Simulation summary

When orthorhombic KSF$_5$ (space group Pnma, orthorhombic) is calculated with HSE06 hybrid DFT, the computed energy gap is 6.58 eV.